[optB88-vdW] ordered Sn0.125Si0.375Ge0.5 [P-43m], neutral V_Ge, 32-atom cell, from the pure elements (remark: doubtful: it includes the strain energy of another functional's geometry): E_f = 1.55 eV